Computed values

formula; symmetry; system; theory; WF [eV]
titanium niobium germanide (Ti₂NbGe₆); C222; (001) face, 13.5 Å film; HSEsol; 4.23